| crystal | case | theory | remark | net spin on the atom (in its Voronoi cell) [electrons] |
|---|---|---|---|---|
| ferroelectric orthorhombic hafnium oxide | Sc_{Hf}–Si_{Hf} complex, charge -2, spin 1/2, about C1 symmetry, nucleus: Hf with 7 O at 2.09 to 2.23 Å, 3.32 Å from the atom with the most spin | r²SCAN on HSE06 geometries | the electron may be partly the host's own | 0.005 |